Calculated properties

Cu5Au6Ni [Immm], (001)-oriented surface, 6.0 Å film by DFT (r2SCAN) → mean distance to the nearest neighbour 2.641 Å, distance between the film's outermost nuclei 4.035 Å, shortest distance between two atoms 2.602 Å
Ag2CaLi2As2 [R-3m], (10-11)-oriented surface, 11.2 Å film by DFT (r2SCAN) → mean distance to the nearest neighbour 2.618 Å, distance between the film's outermost nuclei 10.37 Å, shortest distance between two atoms 2.484 Å